r2SCAN+rVV10 gives a free-standing Hf₀.₅Zr₀.₅O₂ slab (parent phase: polar orthorhombic Pca21, orientation: (011), cation layers: 8) (polar axis c, Hf and Zr in alternate planes, with 1 × (O replaced by N on the positive face and O replaced by F on the negative face) per 37 Å² cell) (remark: not checked against measurements; rough, as the bare film leaves this phase) an energy change from the bare film (per pair of charges put on the faces, taking up HF and NH3 and giving off H2O, negative if favorable) of 1.669 eV. r2SCAN+rVV10 predicts that a free-standing HfO₂ slab (parent phase: polar orthorhombic Pca21, orientation: (011), cation layers: 8) (polar axis: c, substitution: 3 O → 2 N, substitutions per face per cell: 1, cell area: 37 Å²) (remark: not checked against measurements; includes the effect of the field from its faces' net charge; rough, as the bare film leaves this phase) has a reaction energy per 3 O replaced by 2 N in the bare film, consuming NH₃ and releasing H₂O (negative if favorable) of 5.279 eV. r2SCAN+rVV10 gives a free-standing ZrO₂ slab (parent phase: polar orthorhombic Pca21, orientation: (001), cation layers: 2) (polar c axis, 1×2 supercell, 1 O²⁻ added to the positive surface and as many removed from the negative surface per 53 Å² cell, surfaces labeled by the as-cut polarization) (remark: not checked against measurements; the film left that phase as it relaxed, and what it became depends on the search; rough, as the bare film leaves this phase) a total-energy difference from the pristine slab per charge pair introduced at the surfaces (negative = stabilizing) of 0.337 eV.